Computed values

According to r²SCAN+SOC, Tl4H3F [I4/mmm] has a formation energy of -0.04 eV per atom.

According to DFT-LDA, HfPtS3Te [P3m1] (remark: doubtful: it includes the strain energy of another functional's geometry) has a formation energy of -0.86 eV per atom.

According to OFR2, Pd6CuNiZn4 [I4/mmm] has a density of states within about 0.4 eV of the Fermi level of 0.605 states/eV per atom.

At the HSEsol level, CdZnSnSe4 [I-4] shows a calculated smallest direct gap of 1.680 eV.

According to HSE06 hybrid DFT, GaAlB3N5 [R3m] (at 10 GPa) (remark: without LO-TO splitting) has a highest zone-center phonon frequency of 1292 cm⁻¹.

At the r²SCAN+rVV10 level, Sn4TiS4Se6 [P3m1] ((0001)-plane biaxial strain: +2.25%) shows a volume of 24.9 Å³ per atom.

According to MS-PBEl, ordered Sn0.125Si0.375Ge0.5 [P3m1] (at a pressure of 1 GPa) has a volume of 23.0 Å³ per atom.

According to SOGGA, NiAs-type PtSn has a lowest optical phonon at the zone centre (negative if imaginary) of 80.61 cm⁻¹.

At the r2SCAN meta-GGA level, InGaAl3Sb5 [Imm2] shows a mean electron effective mass of 0.10 electron masses.

At the HISS level, BeHgGeS4 [I-4] (on the lattice of BeHgGeSe4) shows a calculated band gap of 2.74 eV.

According to GGA-PBEsol, La2SeSF2 [Imm2] has a static dielectric constant of 18.6.

According to GGA-PBEsol, SrZn2GaSi [I4mm] (under uniaxial strain of +0.8% in the [100] direction) has a density of states within about 0.2 eV of the Fermi level of 0.243 states/eV per atom, an energy relative to the unstrained cell of 0.362 meV/atom and a uniaxial stress, positive in tension of 0.825 GPa.

According to r2SCAN meta-GGA, Mg5NbO6 [C2/m] has a volume of 9.8 Å³ per atom.

According to DFT-LDA, Ba2NbSnO6 [Fm-3m] has a formation energy of -2.85 eV per atom.

At the GFN1-xTB (tight binding) level, In4BPAs4 [Imm2] shows a lowest optical phonon at the zone centre (negative if imaginary) of -134.7 cm⁻¹.

At the rVV10 level, YHTeSe [Pm] shows a bulk modulus of 25 GPa.

At the PBEsol+U level, KNa4CuO2Se [P4/mmm] shows a mean electronic relative permittivity of 3.579, a long-wavelength refractive index (mean over directions) of 1.892 and a birefringence (extraordinary less ordinary index) of 0.025.

According to DFT-LDA, Na2HOCl [P2_1/m] has a formation energy of -1.88 eV per atom.

At the GGA-PBEsol level, GaAl3BAs5 [R3m] (+0.75% biaxial strain in the (0001) plane) (remark: without LO-TO splitting) shows a highest zone-center phonon frequency of 622 cm⁻¹.

According to PBEsol0, BaMg2SbBi [P3m1] has a calculated smallest direct gap of 2.056 eV.

At the LC-ωPBE level, glaserite-type Cs3NaMo2O8 shows a bulk modulus of 23 GPa.

At the PET-OMat-S (machine-learned potential) level, In4SnSb [P4/mmm] shows a formation energy of 0.04 eV per atom.

At the r²SCAN+SOC level, V4PdSi5 [P4/mmm] shows a density of states within about 0.2 eV of the Fermi level of 0.847 states/eV per atom.

At the GGA-PBEsol level, Sr2IrAuC [P4/mmm] (remark: without LO-TO splitting) shows a highest zone-center phonon frequency of 780 cm⁻¹.